| Formula | System | Theory | Remark | Result |
|---|---|---|---|---|
| (110) MgF$_{2}$ surface | ligand transfer F* + Si(CH3)3(NMe2) → NMe2* + SiF(CH3)3, which hands NMe2 to a top Mg atom (originally bonded to 5 F), 1.58 nm² cell | rev-vdW-DF2//r2SCAN+rVV10 | not checked against measurements | adsorption energy of the reactant in the initial state, negative when bound -1.09 eV; E$_{rxn}$, isolated reactants to isolated products 1.40 eV; final-state energy before desorption, relative to the separated reactants 0.63 eV; E$_{des}$(product) 0.78 eV |
| Si(111) surface with each topmost Si atom bonded to one Cl atom | etch step (*Si)3SiCl + H2O(g) → (*Si)2SiCl(OH) + *SiH (H2O breaking the Si-Si back bond), 1.15 nm² cell | HSE06-D3(BJ)//r2SCAN+rVV10 with a ωB97M-V cluster correction | not checked against measurements | energy of adsorption before reaction (negative = favourable) -0.10 eV; ΔE$_{rxn}$ from isolated reactants to product 0.36 eV |
| TiN(100) surface, no adsorbates or surface termination groups | reaction AlMe2(OiPr) → AlMe(OiPr)* + Me* (dissociative adsorption), 1.16 nm² cell | r2SCAN+rVV10 | not checked against measurements | ΔE$_{ads}$ before reaction (negative if bound) -2.89 eV |
| adsorbate-free AlN(11$\bar{2}$0) | reaction Ga(C2H5)3(g) → Ga(C2H5)2* + C2H5* (dissociative adsorption; Ga(C2H5)2 goes to the N atom and C2H5 to the Al atom) at two bonded surface atoms (bare Al and bare N), 1.07 nm² cell | rev-vdW-DF2//r2SCAN+rVV10 | not checked against measurements | pre-reaction adsorption energy (negative = energetically favorable) -2.40 eV; reaction energy ΔE$_{r}$ with respect to the isolated reactants -2.04 eV |